DFT results

Calculations on the (010) surface of MoPt2-type VPt2 (Immm) (9.6 Å film) with revPBE yield a density of states within about 0.2 eV of the Fermi level of 1.195 states/eV per atom.
Calculations on titanium on the niobium site (Ti_{Nb}) in NbZrC2 (#166) (sublattice concentration 1/7) with MACE-MPA-0 (machine-learned potential) yield a substitution energy of -0.45 eV.
With DFT-r2SCAN, we obtain for In substituting for Si (site 8 of 12) in GeSi3 (P3m1) (1 in 48) (remark: doubtful: the moment doesn't fit the electron count, so bands are partly filled on this k-mesh) a calculated gap between filled and empty levels of 0.000 eV.
With DFT (LDA), we obtain for the (10-10) surface of CuSe (P63/mmc) (6.7 Å film) a work function of 5.62 eV.
Calculations on the (11-20) ordered Ta0.5Nb0.5C surface (#166) (t_film = 9.4 Å) with DFT-PBEsol yield a surface energy of 3.47 J/m².
Calculations on GaAlN2 (Pmn21) with HSE06@PBE yield a calculated band gap of 4.05 eV.
With DFT-PBEsol, we obtain for a neutral carbon-site vacancy (V_{C}) in Al2CTe (#160) (simulation box of 28 atoms) a mean outward shift of the defect site's first shell of neighbours of 0.125 Å and a largest shift of a host atom of 0.715 Å.
With PET-OMat-S+D3(BJ) (machine-learned potential), we obtain for the (100) Ga3PSb2 surface (#44) (t_film = 4.2 Å) a surface energy of 0.62 J/m².